First-principles data

[LAK on r2SCAN geometries] amorphous InGaZnO4 (cooled at 3 K/ps), In atom (bonded to 5 O; 3.95 Å from the defect) at an O vacancy holding two H (charge +2; as one H on metal and a hydroxyl; the missing O was bonded to 1 In, 1 Ga and 1 Zn; nearest metals In at 2.0 Å, Ga at 2.0 Å, Zn at 2.5 Å, Zn at 2.9 Å and Ga at 2.9 Å) (remark: such values missed their lab check, which had only other elements; a learned potential made the glass): C_Q (e²qQ/h) of ¹¹⁵In = -140 MHz
[r²SCAN] amorphous oxide with a metal composition of In:Ga:Zn = 1:2:1, In atom (bonded to 5 O; 3.55 Å from the defect) at an O vacancy holding one H (charge -1; as H on metal; the missing O was bonded to 1 In, 2 Ga and 1 Zn; nearest metals Ga at 1.8 Å, In at 2.0 Å, In at 2.2 Å, Zn at 2.5 Å and In at 3.2 Å) (remark: such values missed their lab check, which had only other elements; a learned potential made the glass; the structure isn't a minimum in HSE06; metals trap two of the electrons, and in HSE06 such forms are almost never as stable as charge +1): C_Q (e²qQ/h) of ¹¹⁵In = 314 MHz, electric field gradient asymmetry parameter = 0.43
[LAK on r2SCAN geometries] amorphous oxide with a metal composition of In:Ga:Zn = 3:2:1, In atom (with a share of the trapped electrons; neighbours O at 2.09, 2.12, 2.15 and 2.50 Å; nearest metal In at 2.92 Å; 3.59 Å from the defect) at interstitial H (charge -1; as a hydroxyl; nearest metals Ga at 2.4 Å, In at 2.8 Å, In at 2.9 Å, In at 3.1 Å and Ga at 3.1 Å) (remark: such values missed their lab check, which had only other elements; a learned potential made the glass; metals trap two of the electrons, and in HSE06 such forms are almost never as stable as charge +1; includes a lasting rearrangement of the glass): C_Q (e²qQ/h) of ¹¹⁵In = 183 MHz, electric field gradient asymmetry parameter = 0.71
[LAK on r2SCAN geometries] amorphous In-Ga-Zn oxide (In:Ga:Zn = 1:1:2), In atom (neighbours O at 2.05, 2.07, 2.17, 2.20 and 2.22 Å; nearest metal Zn at 2.92 Å; 2.39 Å from the defect) at an O vacancy (charge +2; the missing O was bonded to 1 In and 3 Zn; nearest metals Zn at 2.0 Å, Zn at 2.0 Å, Zn at 2.3 Å, In at 2.4 Å and In at 3.3 Å) (remark: such values missed their lab check, which had only other elements; a learned potential made the glass; includes a lasting rearrangement of the glass): C_Q (e²qQ/h) of ¹¹⁵In = 339 MHz, electric field gradient asymmetry parameter = 0.77
[LAK on r2SCAN geometries] amorphous oxide with a metal composition of In:Ga:Zn = 5:1:3, In atom (bonded to 5 O; to 6 O without the defect; 2.35 Å from the defect) at an O vacancy holding two H (charge +2; as one H on metal and a hydroxyl; the missing O was bonded to 3 In and 1 Ga; nearest metals Ga at 1.8 Å, In at 2.3 Å, In at 2.3 Å, In at 2.3 Å and In at 3.5 Å) (remark: such values missed their lab check, which had only other elements; a learned potential made the glass): C_Q (e²qQ/h) of ¹¹⁵In = 151 MHz
[r²SCAN] amorphous-phase In₂O₃, In atom (bonded to 4 O and 2 H; to 6 O without the defect; 1.84 Å from the defect) at an O vacancy holding two H (charge 0; as two H on metals; the missing O was bonded to 4 In; nearest metals In at 1.8 Å, In at 2.4 Å, In at 2.5 Å, In at 3.1 Å and In at 3.7 Å) (remark: such values missed their lab check, which had only other elements; a learned potential made the glass): C_Q (e²qQ/h) of ¹¹⁵In = -236 MHz, electric field gradient asymmetry parameter = 0.82
[HSE06 on r2SCAN geometries] amorphous In-Ga-Zn oxide (In:Ga:Zn = 2:1:1), In atom (bonded to 6 O at 2.10 to 2.32 Å), defect-free, quenched sample 6 (remark: such values missed their lab check, which had only other elements; a learned potential made the glass): C_Q (e²qQ/h) of ¹¹⁵In = 171 MHz
[LAK on r2SCAN geometries] amorphous oxide with a metal composition of In:Ga:Zn = 4:2:3, In atom (bonded to 5 O and 1 H; to 5 O without the defect; 2.05 Å from the defect) at an O vacancy holding one H (charge -1; as H on metal; the missing O was bonded to 3 In and 1 Zn; nearest metals In at 1.9 Å, In at 2.2 Å, In at 2.2 Å, In at 2.4 Å and Zn at 2.9 Å) (remark: such values missed their lab check, which had only other elements; a learned potential made the glass; it may ionize in a larger cell; metals trap two of the electrons, and in HSE06 such forms are almost never as stable as charge +1): C_Q (e²qQ/h) of ¹¹⁵In = 265 MHz
[HSE06 on r2SCAN geometries] amorphous oxide with a metal composition of In:Ga:Zn = 5:1:6, In atom (bonded to 5 O; 3.55 Å from the defect) at interstitial H (charge +1; as a hydroxyl; nearest metals In at 2.6 Å, In at 2.6 Å, In at 2.7 Å, In at 2.8 Å and Zn at 3.5 Å) (remark: such values missed their lab check, which had only other elements; a learned potential made the glass; includes a lasting rearrangement of the glass): C_Q (e²qQ/h) of ¹¹⁵In = 243 MHz
[r²SCAN] In-Zn-O in the amorphous phase (In:Zn at. ratio 2:1), In atom (bonded to 6 O at 2.05 to 2.42 Å), defect-free, melt-quenched sample 1 (remark: such values missed their lab check, which had only other elements; a learned potential made the glass): C_Q (e²qQ/h) of ¹¹⁵In = -327 MHz, electric field gradient asymmetry parameter = 0.12
[r²SCAN] amorphous In-Ga-Zn oxide (In:Ga:Zn = 3:1:2), In atom (bonded to 5 O; 3.73 Å from the defect) at an O vacancy (charge +2; the missing O was bonded to 3 In and 1 Ga; nearest metals Ga at 2.2 Å, In at 2.3 Å, In at 2.4 Å, In at 2.5 Å and Zn at 3.2 Å) (remark: such values missed their lab check, which had only other elements; a learned potential made the glass): C_Q (e²qQ/h) of ¹¹⁵In = 220 MHz, electric field gradient asymmetry parameter = 0.79
[r2SCAN with semicore states] amorphous oxide with a metal composition of In:Ga:Zn = 2:1:2, In atom (bonded to 6 O at 2.08 to 2.34 Å), defect-free, melt-quenched sample 2 (remark: such values missed their lab check, which had only other elements; a learned potential made the glass): C_Q (e²qQ/h) of ¹¹⁵In = 228 MHz
[LAK on r2SCAN geometries] amorphous oxide with a metal composition of In:Ga:Zn = 2:2:1, In atom (bonded to 6 O and 1 H; to 6 O without the defect; 2.17 Å from the defect) at interstitial H (charge -1; as H on metal; nearest metals In at 2.0 Å, Ga at 2.1 Å, In at 2.2 Å, Ga at 2.6 Å and Ga at 3.0 Å) (remark: such values missed their lab check, which had only other elements; a learned potential made the glass; usually not the lowest form at this charge): C_Q (e²qQ/h) of ¹¹⁵In = -279 MHz
[HSE06 on r2SCAN geometries] amorphous oxide with a metal composition of In:Ga:Zn = 3:1:1, In atom (bonded to 5 O; 3.81 Å from the defect) at an O vacancy (charge 0; the missing O was bonded to 2 In and 1 Zn; nearest metals In at 2.0 Å, Zn at 2.1 Å, In at 2.6 Å, In at 2.7 Å and Ga at 3.4 Å) (remark: such values missed their lab check, which had only other elements; a learned potential made the glass; it may ionize in a larger cell; the sign means little, as η is near 1): C_Q (e²qQ/h) of ¹¹⁵In = 245 MHz
[HSE06 on r2SCAN geometries] In-Ga-O in the amorphous phase (In:Ga at. ratio 1:5), In atom (neighbours O at 2.07, 2.12, 2.13, 2.14, 2.26 and 2.64 Å; nearest metal Ga at 3.03 Å; 2.43 Å from the defect) at interstitial H (charge +1; as a hydroxyl; nearest metals In at 2.4 Å, Ga at 2.5 Å, In at 2.6 Å, Ga at 3.0 Å and Ga at 3.4 Å) (remark: such values missed their lab check, which had only other elements; a learned potential made the glass): C_Q (e²qQ/h) of ¹¹⁵In = 377 MHz, electric field gradient asymmetry parameter = 0.25
[r²SCAN] amorphous oxide with a metal composition of In:Ga:Zn = 10:1:1, In atom (bonded to 6 O; 3.07 Å from the defect) at interstitial H (charge -1; as a hydroxyl; nearest metals Ga at 2.4 Å, In at 2.8 Å, In at 3.0 Å, In at 3.1 Å and In at 3.1 Å) (remark: such values missed their lab check, which had only other elements; a learned potential made the glass; metals trap two of the electrons, and in HSE06 such forms are almost never as stable as charge +1; includes a lasting rearrangement of the glass): C_Q (e²qQ/h) of ¹¹⁵In = 126 MHz, electric field gradient asymmetry parameter = 0.51
[LAK on r2SCAN geometries] amorphous oxide with a metal composition of In:Ga:Zn = 1:3:6, In atom (bonded to 4 O; to 5 O without the defect; 2.84 Å from the defect) at an O vacancy holding one H (charge +1; as H on metal; the missing O was bonded to 1 In, 1 Ga and 2 Zn; nearest metals Ga at 1.9 Å, Zn at 2.0 Å, Zn at 2.4 Å, In at 2.8 Å and Zn at 3.6 Å) (remark: such values missed their lab check, which had only other elements; a learned potential made the glass): C_Q (e²qQ/h) of ¹¹⁵In = 280 MHz
[HSE06 on r2SCAN geometries] In-Ga-O in the amorphous phase (In:Ga at. ratio 3:1), In atom (bonded to 6 O; to 5 O without the defect; 3.69 Å from the defect) at interstitial H (charge +1; as a hydroxyl; nearest metals In at 2.6 Å, In at 2.6 Å, Ga at 2.8 Å, In at 2.8 Å and In at 3.2 Å) (remark: such values missed their lab check, which had only other elements; a learned potential made the glass; includes a lasting rearrangement of the glass): C_Q (e²qQ/h) of ¹¹⁵In = -451 MHz
[r2SCAN with semicore states] amorphous In-Ga-Zn oxide (In:Ga:Zn = 4:1:1), In atom (bonded to 5 O at 2.06 to 2.21 Å), defect-free, quenched sample 1 (remark: such values missed their lab check, which had only other elements; a learned potential made the glass): C_Q (e²qQ/h) of ¹¹⁵In = -279 MHz
[LAK on r2SCAN geometries] amorphous oxide with a metal composition of In:Ga:Zn = 1:3:2, In atom (bonded to 5 O; 1.98 Å from the defect) at an O vacancy (charge +2; the missing O was bonded to 2 In and 2 Zn; nearest metals In at 2.0 Å, In at 2.2 Å, Zn at 2.7 Å, Zn at 3.2 Å and Zn at 3.7 Å) (remark: such values missed their lab check, which had only other elements; a learned potential made the glass): C_Q (e²qQ/h) of ¹¹⁵In = -153 MHz